DFT results

r²SCAN+rVV10 predicts that the ligand transfer F* + Sn(acac)2 → acac* + SnF(acac), which hands acac to a top Al atom (originally bonded to 5 F) on glassy AlF3 (surface area of 1.39 nm² per cell) (remark: not checked against measurements; one site of one small amorphous model) has an adsorption energy before reaction (negative if bound) of -2.36 eV, an energy of the separated products relative to the separated reactants of -0.62 eV, an energy of the adsorbed products relative to the separated reactants, before desorption of -1.36 eV and an energy change on desorption of the gaseous product of 0.74 eV.